Simulation summary

Al₃As₈B₅ in Pm; PET-MAD-S 1.6 (machine-learned potential); energy of formation: 0.1 eV/atom
TaCl4 in P4/mcc; MACE-MPA-0 (machine-learned potential); energy of formation: -1.3 eV/atom; vs experiment: TaCl4 (phase not stated): formation enthalpy -708.8 kJ/mol (298 K)
ordered In₀.₅Ga₀.₅Te in P6₃mc; r²SCAN+rVV10; energy of formation: -0.4 eV/atom
ordered Ta₀.₅Nb₀.₅P in P3m1; r2SCAN (remark: doubtful: it includes the strain energy of another functional's geometry); energy of formation: -0.2 eV/atom
HfZr2TiN4 in Pmm2; SevenNet-l3i5 (machine-learned potential); energy of formation: -1.7 eV/atom
CdSe₂Sn in P4mm; rev-vdW-DF2; energy of formation: -0.2 eV/atom
ordered Sc₀.₅Al₀.₅N in P3m1; AM05; energy of formation: -1.6 eV/atom
Fe2PtNi2 in Cm; PBEsol; energy of formation: -0.1 eV/atom
Ga₄N₃P in P-43m; PBE; energy of formation: -0.3 eV/atom
CoCu₂Ni₃Sn₆ in P-3m1; r2SCAN; energy of formation: -0.1 eV/atom
Ag₂BaS₂ in P-3m1; PBE; energy of formation: -0.9 eV/atom
SSeTe₄Zn₆ in P3; TPSS (remark: doubtful: it includes the strain energy of another functional's geometry); energy of formation: -0.5 eV/atom
rubidium metavanadate (RbVO₃) in Pbcm; PBE+U; energy of formation: -2.4 eV/atom
CaO₄Zn₃ in I-42m; PBEsol; energy of formation: -1.8 eV/atom
C₅NbTa₂Ti₂ in Imm2; r2SCAN; energy of formation: -0.9 eV/atom
AsBaMnP in I4/mmm; SevenNet-0 (machine-learned potential); energy of formation: -0.7 eV/atom
MgO₇Zn₆ in R3m; PBEsol; energy of formation: -1.6 eV/atom
Ga4TeSeS2 in P3m1; LDA (remark: doubtful: it includes the strain energy of another functional's geometry); energy of formation: -0.5 eV/atom
Au₅Bi in R32; PBE+D3(BJ) (remark: doubtful: it includes the strain energy of another functional's geometry); energy of formation: 0.1 eV/atom
Ta8Nb2Si5 in C2/m; PBEsol; energy of formation: 0.0 eV/atom
TaW₃ in P2/m; PBE; energy of formation: -0.1 eV/atom
ordered NbW₀.₅Mo₀.₅S₄ in Cm; PBE+D3(BJ); energy of formation: -1.1 eV/atom
TiWO5 in Pmn21; PBE; energy of formation: -2.5 eV/atom
AlCdMg₁₄ in P-6m2; optB88-vdW (remark: doubtful: it includes the strain energy of another functional's geometry); energy of formation: 0.0 eV/atom